A two-dimensional crystal of Cr₂SOBr₂ was studied in r²SCAN (remark: doubtful: it includes the strain energy of another functional's geometry), where its mixing energy relative to isostructural CrSBr and CrOBr sheets equals 194.5 meV atom⁻¹.
The (100) facet of orthorhombic TiPtSi₂ in Pmn2₁, #31 (8.1-Å-thick slab) was studied in WC (remark: doubtful: it includes the strain energy of another functional's geometry), where its surface formation energy equals 1.26 J/m^2.
The (110) facet of rock-salt TaC (9.4-Å-thick slab) was studied in LDA (remark: doubtful: it includes the strain energy of another functional's geometry), where its surface formation energy equals 3.89 J/m^2. When TaC (phase not stated) is measured, the mean surface energy is 1.29 J/m² (1373 K).
Within r²SCAN, the (10-10) facet of 2H-Ag (12.4-Å-thick slab) (remark: doubtful: it includes the strain energy of another functional's geometry) is found to have a surface formation energy of 0.93 J/m^2. As measured, Ag (Fm-3m) has a mean surface energy of 1.14 J/m².
Within PBEsol, monoclinic WRu₃O₈ in P2/m, #10 is found to have a mean density of states in a window of roughly ±0.4 eV centred on EF of 0.639 states/eV per atom.
Within PBE, a two-dimensional crystal of Pb₃BiSb₅Te₁₂ is found to have a CBM depth below vacuum of 4.43 eV.
Within PBEsol, PbGe4C5 in R3m is found to have a harmonic mean of the directional hole effective masses of 0.406 m₀.
Within PBEsol, a two-dimensional crystal of InGaS₂ (remark: doubtful) is found to have a harmonic mean of the directional hole effective masses of 3.149 m₀.
Within PBEsol, tetragonal CuRh in P4/mmm, #123 is found to have a mean atomic volume of 12.6 A^3/atom.
Within HSEsol, a neutral chromium-on-silicon antisite defect in a sheet of CrSiTe₃ (30-site supercell) (remark: doubtful) is found to have an ionization potential (IP) of 5.61 eV.
Within PBEsol, ZrTiO2 in P321 (remark: doubtful: it includes the strain energy of another functional's geometry) is found to have a mixing energy relative to TiO and ZrO in the P-62m structure of 42.76 meV atom⁻¹.
The (100) facet of orthorhombic Al₂BN₃ in Cmc2₁, #36 (4.5-Å-thick slab) was studied in LDA, where its calculated minimum direct band gap equals 1.757 eV.
Within PBE, a neutral O vacancy (site 3 of 3) in GeSi3O8 in C2/m (36-atom cell, from the pure elements) (remark: doubtful: it includes the strain energy of another functional's geometry) is found to have an energy of formation of 4.65 eV.
Within PBE+D3(BJ), a neutral native bromine interstitial in orthorhombic GaSBr in Pmmn, #59 (24-site supercell) is found to have a calculated largest eigenvalue gap in the neighborhood of the Fermi level of 1.290 eV and a calculated energy separation between the highest filled and lowest empty states of 0.000 eV.
The (001) facet of cubic NaBiSe₂ in Fd-3m, #227 (6.0-Å-thick slab) was studied in LDA, where its calculated band gap equals 1.68 eV.
A two-dimensional crystal of 2H-CdI₂ in P-3m1, #164 (number of layers: 4) was studied in HSEsol, where its ionization potential (IP) equals 6.97 eV.
A sheet of HfSSe in Cm (1 layer) was studied in PBE+D3(BJ), where its harmonic mean of the directional hole effective masses equals 0.194 m₀.
Within r²SCAN, InCl in P21/m is found to have a crystal density of 4.227 g/cm3, an average nearest-neighbor distance ⟨dNN⟩ of 2.815 Å and an average nearest-neighbor distance around Cl (CN = 5) of 3.084 Å. As measured, InCl (P213) has a density of 4.19 g/cm³ (yellow form).
Within PBEsol, the (10-10) facet of trigonal LiGaS₂ in P-3m1, #164 (15.3-Å-thick slab) is found to have a CBM depth below vacuum of 4.95 eV.
The (001) facet of Si (21.7 Å thick hydrogen-passivated film) was studied in HSE06@PBE, where its calculated minimum direct band gap equals 1.394 eV. Experimentally, bulk Si (diamond, Fd-3m) has a smallest direct gap of 3.4 eV (approximate).
Within PBE, orthorhombic HfVB₄ in Immm, #71 is found to have a mean density of states in a window of roughly ±0.4 eV centred on EF of 0.355 states/eV per atom, a highest phonon frequency at q = 0 for the cell used in the calculation of 871.8 cm⁻¹, a Drude ħω_p (rms average over x, y and z) of 5.018 eV, a ρ × λ (directional average) of 10.02 10⁻¹⁶ Ω m² and a mixing energy relative to HfB₂ and VB₂ in the P6/mmm structure of 75.46 meV atom⁻¹.
ZrTiGe2Si2 in C2 was studied in PBE, where its mean density of states in a window of roughly ±0.4 eV centred on EF equals 0.347 states/eV per atom.
Within PBEsol, a substitutional gold impurity in α-Co in P6₃/mmc, #194 (doped with 2.78% gold) is found to have an a of 2.472 Å, a unit-cell edge length c of 3.987 Å, an average bond length at the dopant site (12 nearest neighbors) of 2.526 Å and a relative change in volume per atom of 2.053 %.
orthorhombic MgZnSnO₄ in Imma, #74 was studied in PBEsol, where its E_form equals -1.90 eV/atom.